When the reaction Si-H* + SiH3Cl → Si-SiH3* + HCl on Si(110):H with one Si–H bond per top-layer atom (1.25 nm² cell) is calculated with HSE06-D3(BJ)//r2SCAN+rVV10 (remark: r2SCAN+rVV10 missed its lab check on barriers), the reaction barrier from the adsorbed state is 2.18 eV and the apparent barrier (transition state vs. separated reactants) is 1.89 eV.

We ran r2SCAN+rVV10 on the reaction O-H* + RuCpEt(CO)2 → O-Ru(C5H5)(CO)2* + C2H6 (RuCpEt(CO)2 = dicarbonyl(cyclopentadienyl)(ethyl)ruthenium) on amorphous SiO2 with 4.1 OH per nm² (1.45 nm² cell) (remark: this method missed its lab check on barriers; an approximate top, which may be no true saddle; one patch of a glass that a learned potential made; the slab has a lower form) and found that its reaction barrier from the adsorbed state is 1.19 eV and its apparent barrier (transition state vs. separated reactants) is 0.11 eV.